DFT results

Compound & Space group & Method & Formation enthalpy [eV atom⁻¹] \\
\hline
ZrSn$_2$S$_5$Se & Cm & SCAN+rVV10 & -0.9 \\